First-principles data

* Cs2Cu2Cl2IBr (#38), under uniaxial strain of +4.5% in the [001] direction: DD-RSH-CAM calculated lowest direct bandgap 5.173 eV
* GaAlNP (#160), pressure: 4 GPa: HSE06 calculated band-gap energy 0.00 eV
* ZrTe4 (#124), in the TiTe4 lattice: HSE06 calculated band-gap energy 0.00 eV
* NbRu5 (#65): MACE-MPA-0 (machine-learned potential) heat of formation -0.03 eV atom⁻¹
* Cs2MoF5 (#123), ε_biax = -0.75% in the (001) plane: r2SCANh (remark: not the ground state) calculated band-gap energy 3.03 eV
* Y2Pd2Ge (#71): HSE06 (remark: doubtful: it includes the strain energy of another functional's geometry) heat of formation -1.04 eV atom⁻¹
* Li2AuInCl6 (#146): PBEsol static ε_r 10.3
* Ca2SeH2 (#164): r2SCAN average volume per atom 18.7 Å³/atom
* PbIrF6 (#148): LDA (remark: doubtful: it includes the strain energy of another functional's geometry) heat of formation -1.96 eV atom⁻¹
* SnSi4C (#44), pressure: 12 GPa: r2SCAN a-axis length 3.457 Å, lattice constant b 3.706 Å, unit cell dimension c 15.70 Å, mass density 4.013 g/cm^3, average distance from each atom to its closest neighbor 2.137 Å, shortest Sn–neighbor distance in the first coordination shell 2.188 Å
* BaCuP (#194): HSEsol (remark: doubtful) calculated band-gap energy 0.23 eV
* BeMgZn2S4 (#111), ε_biax = -1% in the (100) plane: PBEsol lowest optical phonon frequency at Γ (imaginary shown as negative) 89.49 1/cm, average high-frequency dielectric constant 5.434, isotropically averaged refractive index n(λ → ∞) 2.331
* TiMoCu (P4/nmm): PET-OMat-S (machine-learned potential) lowest optical phonon frequency at Γ (imaginary shown as negative) 112.4 1/cm
* ScBiO3 (#9), ε_biax = +3% in the (001) plane: PBE0 calculated lowest direct bandgap 5.056 eV, strain energy E_s 12.20 meV atom⁻¹, average in-plane normal stress (+ tensile, − compressive) 4.548 GPa
* Ta2NbAsP2 (#9): r2SCAN+SOC average volume per atom 16.3 Å³/atom
* Cd4Hg2STe5 (P3m1), -1% biaxial strain in the (0001) plane: HSE06 calculated band-gap energy 0.36 eV